fluorinated anatase TiO2(001), with 4.7 terminal F per nm², surface O atom (bonded to 2 Ti; 0.9 Å below the surface's top heavy atom; one of 6 alike)
functional: HSE06 ΔSCF on r2SCAN+rVV10 geometries
remark: its lab check passed, but had no case like this; the real surface's full reconstruction is left out
O 1s BE (vs. E_vac, one-point calibration to experiment): 536.84 eV
O 1s binding energy shift relative to the substrate peak: 0.09 eV

clean p(2×2)-reconstructed Si(100) surface with asymmetric (buckled) dimers after uptake of 5.1 F atoms/nm², removal of one surface atom as SiF4(g), surface unit cell of 1.18 nm²
functional: RPBE//r2SCAN+rVV10
remark: not checked against measurements; an upper bound
lowest removal energy found among the sites, with any ligands supplied by the surface: 3.40 eV

Al(CH3CH(CH2)CH3)2(ads) on IrAl(110) terminated by a mixed Al/Ir layer
functional: rev-vdW-DF2
minimum adsorbate–surface Al–Ir distance: 2.45 Å
adsorbate Al–C bond length: 2.00 Å
r_max(C–C), adsorbate-internal bonds: 1.53 Å
adsorbate C–H bond length: 1.16 Å

an O vacancy in amorphous In-Ga-Zn oxide (In:Ga:Zn = 4:2:3), 168-atom sample no. 2, Fermi level at the conduction band minimum, against ½O2
functional: HSE06 (relaxed in HSE06)
remark: a learned potential made the glass; not checked against measurements
formation energy of the most favorable site in the +2 charge state: 1.83 eV
formation energy of the most favorable site in the 0 charge state: 1.98 eV

clean Si0.75Ge0.25(001)-2×1, band of the antisymmetric stretch of H bonded to two Si (one mode per cell) at the reacting site after the step Si2H6(g) → Si2H5* + H* (at the two atoms of one dimer (bare Si and bare Si)), 2.4 nm² supercell
functional: r2SCAN+rVV10
remark: not checked against measurements; this method's intensities are noisy on Si and Ge, and weak ones by twofold or more; the product may have lower forms
infrared intensity per cell for polarization perpendicular to the surface: 96 km/mol

the gas-phase ligand exchange MoO2Cl2 + BH3 → MoH(O)2Cl + BH2Cl
functional: r2SCAN-D4//ωB97X-D3(BJ)
remark: not checked against measurements
ΔHr(T = 298 K): 36.9 kJ/mol

gas-phase reaction Pd(MeCp)(allyl) → Pd(MeCp) + allyl
functional: CCSD(T)//PBE0-D3(BJ)
remark: not checked against measurements; the program warned about an electronic state
BDE_298: 331.6 kJ/mol

a free-standing (100) film of 8 cation layers cut from body-centred tetragonal (P42/mnm) ZnO, indexed on a 5.5 × 5.5 × 3.3 Å cell, bare
functional: r2SCAN+rVV10
remark: not checked against measurements
avg. bond length of surface O (CN = 3): 1.88 Å
average q_Bader of surface O bound to 3 cations: -1.23 e
avg. bond length of surface O (CN = 4): 1.97 Å
average q_Bader of surface O bound to 4 cations: -1.26 e

pristine Mo(110), trimethylindium adsorbed on a full inhibitor layer of butanethiol (bound by BuSH → C4H9S* + ½ H2; 5.9 per nm²), less one molecule per cell,, 1.54 nm² surface unit cell
functional: r2SCAN+rVV10
shortest distance from the molecule's In to an inhibitor's H: 3.09 Å
elevation of the precursor's In above the highest non-hydrogen atom of the undisturbed layer: 2.3 Å
q_Bader of the adsorbed molecule: 0.01 e

a vacancy of O at the 180° domain wall on (100) in tetragonal BaTiO3, with a and b clamped to SrTiO3, charge +2, defect at (0.5, 0.5, 0) of the non-polar parent's cell, one defect per 65 Å² of wall, wall moving held flat
functional: r2SCAN on r2SCAN+rVV10 geometries
remark: not checked against measurements
domain-wall motion barrier without the defect, for the same wall area: 0.312 eV

a-InGaZnO4 with 6.9 OH/nm², etch step HBr(g) → Br (held as an anion, near the surface but with no covalent bond to it) + H (on 1 O) (HBr splitting its H-Br bond, starting over Ga and O), surface unit cell of 1.16 nm²
functional: ωB97M-V//r2SCAN+rVV10
remark: not checked against measurements; one patch of a glass that a learned potential made; the surface is metastable, as it has a lower form
energy change from the separated reactants to the product: -1.30 eV

zinc-blende GaSb (space group F-43m), interstitial Mo
functional: DD-RSH-CAM
remark: an unsure finite-size correction; a lower state may be missing; this method missed its lab check on levels
zero-phonon energy for electron capture at a centre of charge +1: 0.61 eV
dFC (electron capture, initial charge state +1): 0.10 eV
average phonon energy for electron capture in charge state +1: 18 meV
lower bound to the Huang-Rhys S factor for electron capture at a centre in charge state +1: 5.8
classical energy barrier to non-radiative electron capture by the defect in charge state +1: 0.63 eV
photoluminescence peak energy for radiative recombination of a conduction-band electron with the defect in charge state +1: 0.51 eV

a-SiO2 (4.1 OH/nm²), reaction O-H* + AlMe3 → O-AlMe2* + CH4 (AlMe3 = trimethylaluminium), lateral cell area 1.45 nm², under 10 Pa of gas
functional: transition-state theory on optB88-vdW//r2SCAN+rVV10
remark: not checked against measurements; one patch of a glass that a learned potential made; the slab has a lower form
activation energy from the local Arrhenius slope for gaseous product desorption at 250 °C: 0.19 eV
log10[k_des(product) (s⁻¹)] at 250 °C: 11.1

monoclinic HfO2 (space group P2_1/c), rhenium substituting for hafnium (ReHf), total magnetic moment 3 μB for q = -2 and 2 μB for q = -3, metastable configuration at q = -3
functional: DD-r2SCAN
remark: one charge is never the lowest (negative U); the spin is unsure
(2−/3−) level relative to the valence band maximum: 6.12 eV
(2−/3−) level's depth below the conduction band minimum: 0.46 eV

the gas-phase dissociation Si(SiCl3)Cl2 → SiCl2 + SiCl3
functional: CCSD(T)//ωB97X-D3(BJ)
remark: not checked against measurements
BDE(0 K): 1.53 eV

a-Ga-Zn-O (cation ratio Ga:Zn = 1:2), Zn atom (with a share of the trapped electrons; neighbours O at 1.96, 2.07 and 2.13 Å; nearest metal Zn at 2.36 Å; 4.11 Å from the defect) at interstitial H (charge -1; as a hydroxyl; nearest metals Zn at 2.4 Å, Ga at 2.4 Å, Zn at 2.4 Å, Zn at 2.7 Å and Zn at 2.7 Å)
functional: LAK on r2SCAN geometries
remark: such values missed their lab check; a learned potential made the glass; metals trap two of the electrons, and in HSE06 such forms are almost never as stable as charge +1
⁶⁷Zn quadrupolar coupling constant C_Q: -25.4 MHz
quadrupolar asymmetry parameter ηQ: 0.10